DFT results

crystal & space group & system & method & result & experiment \\
\hline
MgPb & #51 & - & GGA-PBE & density of states within about 0.2 eV of the Fermi level 0.427 states/eV per atom; mean Fermi velocity 10.91 10⁵ m/s & - \\
MoS$_{2}$Se$_{2}$Ta & #156 & under biaxial strain of -0.75% in the (0001) plane & LDA & density of states within about 0.2 eV of the Fermi level 0.428 states/eV per atom & - \\
GeO$_{2}$Zn & #129 & - & LDA & density of states within about 0.2 eV of the Fermi level 0.144 states/eV per atom & - \\
PtNi3Si4 & Pm & +1.5% biaxial strain in the (001) plane & r²SCAN & density of states within about 0.2 eV of the Fermi level 0.249 states/eV per atom; energy relative to the unstrained cell 5.330 meV/atom; mean in-plane stress, positive in tension 4.498 GPa & - \\
FePd$_{3}$ & #221 & same cell size and shape as Ni$_{3}$Fe & AM05 & density of states within about 0.2 eV of the Fermi level 1.000 states/eV per atom; mean Fermi velocity 3.051 10⁵ m/s; spin polarisation near the Fermi level -52.78 %; largest spin moment on one atom 2.705 μB & unstrained FePd3 (Cu3Au type, Pm-3m): ordered moment 3.1 μB (for Fe, atomically ordered, neutron diffraction) \\
Cr2SbTe & P-6m2 & +2.4% biaxial strain in the (0001) plane & LDA & density of states within about 0.2 eV of the Fermi level 0.658 states/eV per atom; mean Fermi velocity 3.354 10⁵ m/s; spin polarisation near the Fermi level 37.71 %; largest spin moment on one atom 3.190 μB & - \\
Hf$_{2}$N$_{4}$TiV & #99 & under 8 GPa pressure & SCAN & density of states within about 0.2 eV of the Fermi level 0.468 states/eV per atom & - \\
MoNaO$_{2}$ & #166 & under biaxial strain of +2.4% in the (0001) plane & r²SCAN & density of states within about 0.2 eV of the Fermi level 0.296 states/eV per atom; mean Fermi velocity 6.164 10⁵ m/s & - \\